DFT results

Calculations on Ca3Pd2Pt7 (R-3m) with r²SCAN yield a mean Bader charge (Ca) of 1.45 e, a mean Bader charge (Pd) of -0.21 e and a mean Bader charge (Pt) of -0.56 e.
Calculations on Li4CoIrO6 (C2) with r2SCAN+U yield a mean Bader charge (Li) of 0.90 e, a mean Bader charge (Co) of 1.49 e, a mean Bader charge (Ir) of 1.99 e and a mean Bader charge (O) of -1.18 e.
Calculations on NaCa2ScCl8 (P2/m) with r2SCAN+rVV10 yield an electrons per atom (filled shells, Sc 3d) of 1.5, an electrons per atom (filled shells, Cl 3p) of 5.7 and a band centre from the valence band top (filled shells, Cl 3p) of -1.24 eV.
Calculations on MgAuIn2 (Cmcm) with r²SCAN yield an elastic constant (C44) of 27.2 GPa, an elastic constant (C55) of 42.0 GPa and an elastic constant (C66) of 9.7 GPa.
With r²SCAN, we obtain for Y6Mg5Ag (Cmmm) a reflectance (450 nm) of 53 %, a reflectance (550 nm) of 52 %, a reflectance (633 nm) of 55 % and a reflectance (650 nm) of 55 %.
Calculations on CsDyZnS3 (Cmcm) with r2SCAN+rVV10 shifted to the HSE06 gap (remark: 4f levels left out) yield an onset of direct absorption at 1 per μm of 3.70 eV, a calculated onset above band gap of 0.10 eV, an onset of direct absorption at 10 per μm of 4.34 eV, a direct absorption at 589 nm of 0.00 per μm and an efficiency of an ideal solar cell 0.5 μm thick by direct absorption of 0.5 %.
Calculations on TiPd8Cu2 (C2/m) with r²SCAN yield a formation energy of -0.30 eV per atom.
With r2SCAN+U, we obtain for CaCrF6 (R-3) a calculated least direct gap of 1.25 eV.